Computed values

1. Ru (P63/mmc), open step along [1-100] on the (0001) surface, unreconstructed, one layer high, from the vicinal (1 1 -2 11) surface with terraces 7.4 Å wide, mean of two alternating steps: r2SCAN+rVV10 on rescaled PBEsol geometries (remark: such dipoles came out smaller than the few measured ones) step dipole moment per period (positive if it lowers the work function) 0.416 D
2. cubic AlP, substitutional boron on the phosphorus site, q = -2, without phonon-carrier scattering: r2SCAN + T-matrix and Boltzmann transport (remark: this method missed its lab check on dopants that give free carriers; the defect's scattering is probably a little low) lattice thermal conductivity at 300 K (1e17 defects/cm³) 106 W/(m K), lattice thermal conductivity at 300 K (1e18 defects/cm³) 105 W/(m K), lattice thermal conductivity at 300 K (1e19 defects/cm³) 102 W/(m K), lattice thermal conductivity at 300 K (1e20 defects/cm³) 81.8 W/(m K), lattice thermal conductivity at 300 K (1e21 defects/cm³) 42.9 W/(m K)
3. sinoite (Si₂N₂O), defect pair of an oxygen monovacancy and a silicon monovacancy, charge -1, spin 1/2, about C1 symmetry, nucleus: O with 2 Si at 1.61 to 1.63 Å, 2.79 Å from the atom with the most spin: PBEsol on HSE06 geometries isotropic ¹⁷O hyperfine coupling a 3.27 MHz, axial ¹⁷O hyperfine coupling b (A∥ = a + 2b) -0.19 MHz, quadrupole coupling eQVzz/h of ¹⁷O -5.08 MHz, net spin on the atom (in its Voronoi cell) -0.001 electrons
4. hydroxylated α-Al₂O₃(0001) termination with 15.3 μ-OH/nm², Cl atom (in Cl2Zr; bonded to Zr) of the adsorbed product of the step O-H* + O-ZrCl3* → (O)2ZrCl2* + HCl (earlier: ZrCl4 binds at O-H and loses Cl as HCl), adsorbate coverage of 0.73 per nm²: HSE06 ΔSCF on r2SCAN+rVV10 geometries (remark: not checked against measurements; the product may have lower forms) core-level Cl 2p3/2 binding-energy shift (relative to Cl bonded to Zr in gaseous ZrCl4) -3.76 eV
5. zinc-blende GaSb (F-43m), N on Sb's site: HSE06 (remark: a lower state may be missing) highest stable charge 0.00 e
6. α-quartz SiO₂ (P3₂21), defect pair of substitutional nitrogen on the oxygen site and substitutional tin on the silicon site, charge state 0, C1 symmetry: r2SCAN bond length N-Si (at the defect) 1.717 Å, net spin moment 1 μB
7. H:Si₀.₅Ge₀.₅(100)-2×1 with both atoms of every dimer singly H-terminated, band of the bend of GeH bonded to Ge and two Si (2 modes per cell) at the reacting site after the step Si-H* + MoO2Cl2 → Si-MoO2Cl* + HCl, supercell cross-section 1.2 nm²: rev-vdW-DF2 (remark: not checked against measurements; one random arrangement of the alloy; the product may have lower forms) infrared intensity (per cell, field normal to the surface) 0.5 km/mol
8. Ge(100)-p(2×2) (clean, buckled dimers), C atom (bonded to H, N and C; one of 2 alike) of intact adsorbed pyridine, adsorbate coverage of 0.78 per nm²: HSE06 ΔSCF on r2SCAN+rVV10 geometries (remark: less sure, as electrons probably drifted into a level that the hole pulls down) core-level C 1s binding energy (from the vacuum level of the adsorbate-free surface, calibrated to one measured line) 290.80 eV
9. gaseous Cu(CO), name: carbonylcopper: CCSD(T)//ωB97X-D3(BJ) (remark: not checked against measurements; spin-contaminated) vertical electron affinity 0.68 eV
10. the gas-phase protolysis NiCp2 + HCOOH → Ni(HCOO)Cp + CpH: PW6B95-D3(BJ)//ωB97X-D3(BJ) (remark: the same calculation in ωB97M-V missed its lab check on activation energies) activation enthalpy at 298 K (from separated reactants, triplet path) 74.2 kJ/mol
11. hydroxylated monoclinic ZrO2(-111), with 4.5 bridging OH per nm², C atom (in C3H5O2; bonded to 3 H and C) of reacted EtCOOH (split into C3H5O2 (on Zr) and H (on O)), coverage 0.75 per nm²: r2SCAN ΔSCF on r2SCAN+rVV10 geometries (remark: not checked against measurements; other products may be lower) core-level C 1s binding-energy shift (relative to C bonded to 3 H and C in gaseous EtCOOH) -1.38 eV, initial-state part of the C 1s shift (relative to C bonded to 3 H and C in gaseous EtCOOH) -0.19 eV, final-state (screening) part of the C 1s shift (relative to C bonded to 3 H and C in gaseous EtCOOH) -1.19 eV
12. clean 2×1-reconstructed Si(001) surface, band of the Ge-Si stretch of SiH2 bonded to C and Ge (one mode per cell) at the reacting site after the step SiH3CH3(g) → SiH2CH3* + H* (at neighbouring atoms of two dimers in one row (bare Si and bare Ge)), supercell cross-section 2.4 nm²: rev-vdW-DF2 (remark: not checked against measurements; the product may have lower forms) infrared intensity (per cell, field normal to the surface) 0.2 km/mol
13. Pt2Al3 (P-3m1), Al on Pt's site: RPBE + dilute-defect thermodynamics with r2SCAN vibrations (remark: not checked against measurements) log10 of the equilibrium concentration per lattice site at 400 °C (stoichiometric crystal) -11.8, log10 of the equilibrium concentration per lattice site at 400 °C (0.2 at.% excess Al) -2.7, log10 of the equilibrium concentration per lattice site at 400 °C (0.2 at.% excess Pt) -24.0
14. polar Pca2₁ phase of ZrO₂ with 6.25 cat.% Ti, (001)-oriented film at +3% biaxial strain, single Zr₃₀Ti₂O₆₄ special quasirandom structure: PBEsol (remark: not checked against measurements) theoretical band gap (counting any defect levels) 3.13 eV
15. m-HfO₂, hafnium monovacancy, spin magnetic moments of 0 and 1 μB in charge states -2 and -3, respectively, metastable in charge state -3: HSE06 (remark: one charge is never the lowest (negative U)) mass-weighted displacement ΔQ between the charge states (-2/-3) 7.52 amu^½ Å, largest displacement of an atom between the charge states (-2/-3) 1.10 Å
16. cyclo[CH₂CH₂CH₂CH₂CHCH](ads) on Mo₅Si₃(110), Si-terminated: r2SCAN+rVV10//rev-vdW-DF2 (remark: the same calculation in rev-vdW-DF2 missed its lab check) adsorption energy (negative if bound) -1.60 eV, formation energy (against CH4(g) and H2(g)) 4.31 eV
17. Si₃N₄, recoil event initiated on the nitrogen sublattice, β-Si₃N₄ structure, single trajectory of a PKA given 17.2 eV, initially on a threefold axis and coordinated by 3 Si, 182-atom supercell, T = 0 K, recoil direction [0.03 -0.27 0.24 1], 41° from the direction to a bonded neighbor, impact parameter 0.9 Å with the N atom 2.7 Å ahead: r2SCAN molecular dynamics distance of the struck atom from its site (at 293.1 fs) 1.90 Å
18. zincblende GaP (F4̄3m), substitutional nickel on the gallium site: DD-RSH-CAM (remark: may be too deep; less sure for a partly filled d or f shell; this method missed its lab check) transition level above valence band (0/-1) 0.43 eV, transition level below conduction band (0/-1) 1.88 eV; vs lab value: GaP (F-43m): defect level above the valence band 0.5 eV (for Ni, single acceptor (0/-)), defect level below the conduction band 0.82 eV (for Ni, acceptor, one of two levels)
19. N on O's site in amorphous In-Zn oxide (In:Zn = 1:1), at an O site originally bonded to Zn at 1.96 Å, In at 2.09 Å, In at 2.14 Å, Zn at 2.22 Å: HSE06 (remark: a learned potential made the glass; not checked against measurements, and a related check on crystals missed; a single hole may be bound too weakly; one site in one model; includes a lasting rearrangement of the glass) effective correlation energy U 0.07 eV
20. gaseous W(OSiH2OSiH2OSiH2OSiH2F)F5: ωB97X-D3(BJ) dipole moment 3.32 D
21. an isolated pair of neutral Br and Mo atoms, lowest electronic state found, spin-unrestricted: scalar-relativistic LDA (remark: unlike r2SCAN's) net number of unpaired spins (0.8 Å apart) 1, net number of unpaired spins (0.9 Å apart) 1, net number of unpaired spins (1 Å apart) 1, net number of unpaired spins (1.5 Å apart) 1, net number of unpaired spins (1.6 Å apart) 3
22. C on O's site with added F near the interface of amorphous HfO2 on amorphous In2O3, 6.4 Å into the amorphous In2O3 from interface 1: r2SCAN (remark: one site in one model; includes a wider rearrangement of the stack; an unsure charge correction; not checked against measurements) binding energy (positive if bound) relative to a free F atom (Fermi level at the VBM of amorphous In2O3) 0.77 eV, binding energy (positive if bound) relative to a free F atom (Fermi level at mid-gap of amorphous In2O3) 1.33 eV, binding energy (positive if bound) relative to a free F atom (Fermi level at the CBM of amorphous In2O3) 1.89 eV
23. SiH₂N(CH₃)₂* dissociation to SiHN(CH₃)₂* + H* at the (110) surface of tungsten: rev-vdW-DF2 (remark: this method missed its lab check) activation barrier from the adsorbed reactant 0.14 eV
24. an O vacancy in amorphous In-Ga-Zn oxide (In:Ga:Zn = 5:1:3), 168-atom sample no. 6: HSE06 (relaxed in HSE06) + transition-state theory with r2SCAN prefactors (remark: a learned potential made the glass; not checked against measurements) log10 of the defect's diffusivity in cm²/s (charge +2, at 100 °C) -17.3, log10 of the defect's diffusivity in cm²/s (charge +2, at 200 °C) -13.6, log10 of the defect's diffusivity in cm²/s (charge +2, at 300 °C) -11.2, log10 of the defect's diffusivity in cm²/s (charge +2, at 400 °C) -9.6
25. B–Cl bond cleavage in adsorbed BCl on Rh(111), leaving B* and Cl*: optB88-vdW//rev-vdW-DF2 (remark: not checked against measurements) reaction energy (each species adsorbed separately) 0.31 eV
26. amorphous In-Ga-O with In:Ga = 3:1, O atom (bonded to 4 In at 2.19 to 2.36 Å), no defects, quench #1: r2SCAN (remark: such values missed their lab check; a learned potential made the glass) quadrupole coupling C_Q of ¹⁷O -1.77 MHz, field-gradient asymmetry η 0.73
27. Cl on N's site in free-standing monolayer h-BN: r2SCAN+rVV10 (remark: depends on the cell's size; not checked against measurements) formation energy when neutral (from Cl2 gas and N2 gas) 4.60 eV
28. reaction H₂O + Si(OH)₃(OS(O)₂(OH)) → H₂SO₄ + Si(OH)₄ in aqueous solution, undissociated solutes at 1 mol L⁻¹ in pure water, no explicit solvent molecules: LC-ωPBE-D3(BJ)/SMD//B3LYP-D4 (remark: checked against only a few measurements) Gibbs energy of reaction at 25 °C -12.9 kJ/mol
29. GeCl₄ precursor or gas species adsorbed on hydroxylated anatase TiO₂(001), terminal OH site density 4.7/nm², molecular adsorption, coverage 0.78 nm⁻²: rev-vdW-DF2//r2SCAN+rVV10 (remark: not checked against measurements; the real surface's reconstruction is left out) adsorption energy (negative if bound) -0.41 eV
30. amorphous In-Zn-O with In:Zn = 1:3, O atom (of a hydroxyl; neighbours Zn at 1.98 Å (which has 4 O), Zn at 2.05 Å (4 O), Zn at 2.21 Å (4 O); H at 0.969 Å; 0.97 Å from the defect) at interstitial H (charge +1; as a hydroxyl; nearest metals Zn at 2.4 Å, Zn at 2.4 Å, Zn at 2.5 Å, Zn at 2.9 Å and Zn at 2.9 Å), broadened by 1 eV, energy scale aligned to the experimental peak of ZnO: LAK with a full core hole on r2SCAN geometries (remark: such values missed their lab check; a learned potential made the glass) onset of the O K-edge absorption (where the cross-section reaches 0.25 Mb) 533.35 eV, centroid of the O K-edge absorption (over 528 to 548 eV) 539.11 eV, peak energy of the O K-edge absorption (1st of 2 peaks) 536.0 eV, peak energy of the O K-edge absorption (2nd of 2 peaks) 539.8 eV
31. CH₂C* → CH₂* + C* step on the tetragonal WSi₂(112) surface with Si termination: optB88-vdW//rev-vdW-DF2 (remark: not checked against measurements; the surface itself rearranges) reaction energy (each species adsorbed separately) 0.56 eV
32. the Al vacancy on Al/Zr-terminated P6/mmm Zr4Al3(10-11), top atoms shifted to the lowest form found in the cut's own cell: PBEsol (remark: the same calculation in r2SCAN missed its lab check on pure metals' adatoms) migration barrier (along [010]) 2.60 eV, activation energy of diffusion, formation plus migration (along [010], stoichiometric crystal at 300 °C) 3.63 eV